Crystal & Theory & E$_{form}$ [eV atom⁻¹] & experiment \\
\hline
cotunnite (lead chloride) & r2SCANh & -1.40 & formation enthalpy -359.4 kJ/mol (C23, 298.15 K) \\